Within GFN1-xTB (tight binding), Si2GeC (P-4m2) (remark: doubtful: the cell and its end members may not have kept one structure) is found to have a mixing energy relative to SiC and SiGe in the F-43m structure of 196.1 meV atom⁻¹.